Calculated properties

amorphous In-Ga-Zn oxide (In:Ga:Zn = 2:1:2), O atom (bonded to 2 In and 1 Zn at 1.87 to 2.08 Å), defect-free, quenched sample 6
functional: LAK on r²SCAN geometries
remark: such values missed their lab check; a learned potential made the glass
quadrupole coupling C_Q of ¹⁷O: 4.04 MHz